{"formula": "clean, 2×1-reconstructed (001) face of silicon", "case": "band of the Si-H stretch of SiH3 bonded to Sn (one mode per cell) at the reacting site after the step SiH4(g) → SiH3* + H* (at the two atoms of one dimer (bare Si and bare Sn)), 2.4 nm² per periodic cell", "xc": "r²SCAN+rVV10", "remark": "the product may have lower forms", "harmonic wavenumber [cm-1]": 2221, "anharmonic wavenumber (Morse estimate) [cm-1]": 2144, "harmonic wavenumber with D in place of H [cm-1]": 1603}
{"formula": "a-SiO2 surface at a coverage of 4.1 OH/nm²", "case": "loss peak (mostly the O-H stretch of OH bonded to Si; the lower in wavenumber of 2 such) in the infrared difference spectrum (after less before, reacting groups only, field normal to the surface, 20 cm-1 line width) of the step O-H* + Si2Cl6 → O-Si(SiCl3)Cl2* + HCl (SiCl3 = trichlorosilyl), 1.5 nm² per periodic cell", "xc": "r²SCAN+rVV10", "remark": "such values missed their lab check in r2SCAN+rVV10; one small patch, and a learned potential made the glass; the product may have lower forms", "harmonic wavenumber [cm-1]": 3832}